Computed values

Calculations on potassium manganese oxide (K₄MnO₄) (P1̄) with r2SCAN+U yield an E_f of -1.69 eV/atom.

Calculations on sodium thallium barium bromide (NaTlBa₂Br₆) (R3) with r2SCAN+rVV10 yield an E_f of -1.98 eV/atom.

With r2SCAN+U, we obtain for rubidium copper cadmium fluoride (Rb₃CuCd₂F₉) (C2/m) an E_f of -2.61 eV/atom.

With r2SCAN, we obtain for the Sc-Rh-Cu-Ga compound Sc₄RhCu₂Ga (R3̄m) an E_f of -0.59 eV/atom.

Calculations on thallium rhodium chloride (Tl₂RhCl₆) (R3̄) with r2SCAN+rVV10 yield an E_f of -1.04 eV/atom.

Calculations on francium technetium chloride (Fr₂TcCl₆) (Fm3̄m) with r2SCAN+rVV10 yield an E_f of -1.76 eV/atom.

Calculations on half-Heusler ZrPdPb (F-43m) with r2SCAN yield an E_f of -0.64 eV/atom.

Calculations on magnesium manganese titanium sulfide (Mg₂MnTi₃S₈) (R3̄m) with r2SCAN yield an E_f of -1.49 eV/atom.

Calculations on strontium zinc tin germanide (Sr₂Zn₄Sn₃Ge) (P4̄m2) with r2SCAN yield an E_f of -0.39 eV/atom.

Calculations on francium gadolinium mercury sulfide (FrGdHgS₃) (Cmcm) with r2SCAN+rVV10 yield an E_f of -1.49 eV/atom.

With r2SCAN, we obtain for ScMnC (C2/m) an E_f of -0.29 eV/atom.

With r2SCAN, we obtain for the La-Pd-Pt compound La₃Pd₂Pt (Cmmm) an E_f of -0.90 eV/atom.